Task: estimate the mBEEF result for the (100) surface of Sr4CaS5 (I4/mmm) (4.2 Å film) (remark: doubtful: it includes the strain energy of another functional's geometry).
Answer: surface energy σ 0.73 J/m²

Task: estimate the r2SCAN+rVV10 result for a sheet of MgI2 (R-3m) (3 layers).
Answer: conduction band minimum below the vacuum level 2.60 eV